DFT results

isolated system of one neutral gallium atom and one neutral tellurium atom, most stable electronic state found, E = 0 for the dissociated atoms | scalar-relativistic LDA (remark: not checked against measurements; the basis may hold a barely bound electron too tightly) | interaction energy (0.4 Å apart): 4604.7 eV
free pair of neutral manganese atoms, most stable electronic state found, E = 0 for the dissociated atoms | scalar-relativistic CCSD(T) (remark: not checked against measurements; less sure, as one determinant describes the pair poorly) | interaction energy (1.8 Å apart): 3.625 eV | interaction energy (2 Å apart): 2.675 eV | interaction energy (2.4 Å apart): 1.209 eV
isolated system of one neutral potassium atom and one neutral rhodium atom, most stable electronic state found, E = 0 for the dissociated atoms | scalar-relativistic PBE0 (remark: not checked against measurements) | interaction energy (0.25 Å apart): 9002.4 eV | interaction energy (0.3 Å apart): 5994.9 eV | interaction energy (0.35 Å apart): 4102.2 eV | interaction energy (0.4 Å apart): 2851.7 eV | interaction energy (0.45 Å apart): 2049.8 eV | interaction energy (0.5 Å apart): 1512.5 eV
an isolated pair of neutral Na and Ba atoms, lowest electronic state found, relative to the separate atoms | scalar-relativistic MP2 (remark: not checked against measurements) | interaction energy (1.1 Å apart): 76.44 eV | interaction energy (1.2 Å apart): 54.86 eV | interaction energy (1.3 Å apart): 40.19 eV | interaction energy (1.4 Å apart): 29.71 eV | interaction energy (1.5 Å apart): 22.02 eV | interaction energy (1.6 Å apart): 16.28 eV
isolated system of one neutral strontium atom and one neutral niobium atom, most stable electronic state found, E = 0 for the dissociated atoms | scalar-relativistic CCSD(T) (remark: not checked against measurements) | interaction energy (1.5 Å apart): 25.43 eV | interaction energy (1.6 Å apart): 16.64 eV | interaction energy (1.8 Å apart): 6.928 eV | interaction energy (2 Å apart): 2.796 eV
isolated system of one neutral argon atom and one neutral gallium atom, most stable electronic state found, E = 0 for the dissociated atoms | scalar-relativistic r²SCAN (remark: not checked against measurements) | interaction energy (0.5 Å apart): 1084.6 eV | interaction energy (0.6 Å apart): 585.8 eV | interaction energy (0.7 Å apart): 335.7 eV | interaction energy (0.8 Å apart): 207.3 eV | interaction energy (0.9 Å apart): 135.3 eV | interaction energy (1 Å apart): 90.75 eV
isolated system of one neutral aluminum atom and one neutral tellurium atom, most stable electronic state found, E = 0 for the dissociated atoms | scalar-relativistic ωB97M-V (remark: not checked against measurements) | interaction energy (1.1 Å apart): 76.05 eV | interaction energy (1.2 Å apart): 51.49 eV | interaction energy (1.3 Å apart): 35.04 eV | interaction energy (1.4 Å apart): 23.51 eV | interaction energy (1.5 Å apart): 15.23 eV | interaction energy (1.6 Å apart): 9.230 eV
isolated system of one neutral sulfur atom and one neutral zirconium atom, most stable electronic state found, E = 0 for the dissociated atoms | scalar-relativistic PBE0 (remark: not checked against measurements) | interaction energy (0.5 Å apart): 1211.2 eV | interaction energy (0.6 Å apart): 690.1 eV | interaction energy (0.7 Å apart): 427.9 eV | interaction energy (0.8 Å apart): 277.1 eV | interaction energy (0.9 Å apart): 180.2 eV | interaction energy (1 Å apart): 116.0 eV